r2SCAN on r2SCAN+rVV10 geometries predicts that a surface Ti atom (bonded to 5 O, and to F of the adsorbate; 0.6 Å below the adsorbate-free surface's top heavy atom) beside reacted SiF4 (split into F3Si (on O and Ti) and F (on Ti)) on bare anatase TiO2(101) (coverage 0.86 per nm²) (remark: other products may be lower; less sure, as electrons probably drifted into a level that the hole pulls down) has a Q_Bader of Ti (final state, incl. core-hole charge) of 2.17 e. r²SCAN predicts that Ti interstitial in a-LaAlO3 (charge: +1, configurational average over supercells) (remark: a learned potential made the glass; charge or spin leaves the guest in some cells) has an atoms-in-molecules charge of Ti in the pre-migration state of 1.27 e, a total magnetization at the starting point of the migration path of 2 μB, a shortest interatomic distance to Ti in the initial state of migration of 1.97 Å and a lattice strain energy of the amorphous network before the migration jump of 3.24 eV.